Calculated properties

* the gas-phase dissociative electron attachment e⁻ + GeF → Ge⁻ + F: B2GP-PLYP-D3(BJ)//ωB97X-D3(BJ) (remark: not checked against measurements) thermochemical reaction threshold ΔE(0 K) 4.10 eV
* low-density a-InGaZnO4 model with ρ = 4.75 g·cm⁻³, Zn atom (bonded to 4 O; 3.33 Å from the defect) at interstitial H (charge -1; as a hydroxyl; nearest metals Ga at 2.4 Å, Zn at 2.6 Å, In at 2.8 Å, Zn at 3.3 Å and Zn at 3.4 Å): r²SCAN (remark: such values missed their lab check; a learned potential made the glass; metals trap two of the electrons, and in HSE06 such forms are almost never as stable as charge +1; includes a lasting rearrangement of the glass) C_Q(⁶⁷Zn) 17.3 MHz, asymmetry parameter η of the electric field gradient tensor 0.74
* NbN (space group Fm-3m): RPBE (remark: in r2SCAN the structure is unstable, or nearly so, even before it's strained) a 4.442 Å [experimental value: a = 4.42 Å (rock salt)]
* InCl3 + N2H4 → In(NH2NH)Cl2 + HCl (gas-phase protonolysis): ωB97X-D3(BJ) length of the reacting In–Cl bond in the first reactant 2.28 Å, MBO of the reacting In–Cl bond in reactant 1 1.06, Hirshfeld charge of In in the first reactant 0.67 e, H–N interatomic distance for the bond undergoing reaction in the second reactant 1.02 Å, H-N Mayer BO (reacting bond, reactant 2) 0.99
* gaseous IrCp(CO)(SMe2)⁺, doublet, cation of: carbonyl(cyclopentadienyl)(dimethyl sulfide)iridium: ωB97X-D3(BJ) Hirshfeld spin population on the carbonyl ligand 0.10, Hirshfeld spin population on the dimethyl sulfide ligand 0.08
* adatom-bearing Mo(110), added Mo atom (originally bonded to 4 Mo) carrying 2 CO, 1.75 nm² surface cell: r2SCAN+rVV10 (remark: a state may be metastable) Bader net atomic charge (NAC) of Mo 0.74 e, total Bader charge of the ligands -2.54 e, outward displacement Δz of the molybdenum atom 0.19 Å, d_min(Mo–surface) 2.33 Å, remaining back-bond count of the Mo atom to the surface 4
* the reaction CH3OH* → CH3O* + H* on Co/Si-terminated CoSi2(110): harmonic transition-state theory on optB88-vdW//rev-vdW-DF2 (remark: the same calculation in rev-vdW-DF2 missed its lab check on barriers) log10(k_1/s⁻¹), forward step, T = 200 °C 9.4, log10(k_1/s⁻¹), forward step, T = 300 °C 10.0, log10(k_1/s⁻¹), forward step, T = 400 °C 10.4, log10 of the reverse rate coefficient in s⁻¹ per surface site at 300 °C, for unit coverages of the reacting species 1.1, log₁₀ of the surface reaction probability per collision from the gas phase at 300 °C -0.5
* amorphous fluorinated silicon oxide (SiOF) with 7 at.% fluorine (simulation cell Si36F8O68), reaction Si-O + H2O → Si-OH + H-O of one molecule with one Si-O bond, attack on Si bonded to 4 O, cleaving one typical 1.62 Å bond to O that bridges 2 Si at 135°: PBE0-D3(BJ) on r2SCAN+rVV10 geometries (remark: the same calculation in r2SCAN+rVV10 missed its lab check on reaction energies; the glass is a bond-switching model) energy of the product minus that of the free molecule plus the empty glass 0.46 eV
* shorted Hf0.5Zr0.5O2 FeCAP (Pca21 phase, (001) orientation) with RuAl(110) on both sides, 8 cation planes thick, ordered alloy, CsCl-type RuAl strained to fit the film, abrupt single-domain model, polarization counted from cubic fluorite, polarized from bottom to top, with one O moved from the film's outermost layer into the electrode at the bottom interface, one per 79 Å², neutral cell, planes counted from the interface that the polarization points away from: r2SCAN+rVV10 (remark: not checked against measurements) shift of the local bands in cation layer 1 caused by the defect, measured from the Fermi energy -0.03 eV, shift of the local bands in cation layer 2 caused by the defect, measured from the Fermi energy -0.10 eV, shift of the local bands in cation layer 3 caused by the defect, measured from the Fermi energy -0.09 eV, shift of the local bands in cation layer 4 caused by the defect, measured from the Fermi energy -0.07 eV, shift of the local bands in cation layer 5 caused by the defect, measured from the Fermi energy -0.06 eV, shift of the local bands in cation layer 6 caused by the defect, measured from the Fermi energy -0.04 eV
* 4H-SiC, osmium at the silicon position, at the k site of Si, total magnetic moment 2 μ_B for q = +2 and 1 μ_B for q = +1: HSE (remark: such values missed their lab check) lattice relaxation energy in charge state +2, starting from the relaxed structure of charge state +1 0.25 eV, Huang–Rhys factor S for relaxation in charge state +2 from the geometry of charge state +1 3.1, ħω_eff, charge state q = +2, along the +2/+1 configuration coordinate 70 meV, lattice relaxation energy in charge state +1, starting from the relaxed structure of charge state +2 0.26 eV, Huang–Rhys factor S for relaxation in charge state +1 from the geometry of charge state +2 3.1, ħω_eff, charge state q = +1, along the +2/+1 configuration coordinate 71 meV
* methylated a-SiO2 slab modeling SiOCH, bearing 2.8 Si-CH3 groups and 1.4 OH groups per nm², reaction O-H* + HfCp(NMe2)3 → O-Hf(NMe2)3* + CpH (HfCp(NMe2)3 = (cyclopentadienyl)tris(dimethylamido)hafnium), 1.45 nm² supercell: HSE06-D3(BJ)//r2SCAN+rVV10 (remark: r2SCAN+rVV10 missed its lab check on barriers; one patch of a glass that a learned potential made; the slab may have a lower form) reaction barrier from the adsorbed state 1.19 eV, E_TS relative to the separated reactants 0.11 eV
* surface reaction MoO2(NH3)Cl(ads) → MoO2(NH2)Cl(ads) + H(ads) on the Mo/N-terminated (001) plane of β-Mo2N: harmonic transition-state theory on r2SCAN+rVV10//rev-vdW-DF2 (remark: the same calculation in rev-vdW-DF2 missed its lab check on barriers) log10(k_1/s⁻¹), forward step, T = 200 °C 8.0, log10(k_1/s⁻¹), forward step, T = 300 °C 8.7, log10(k_1/s⁻¹), forward step, T = 400 °C 9.2, log10 of the reverse rate coefficient in s⁻¹ per surface site at 300 °C, for unit coverages of the reacting species -2.0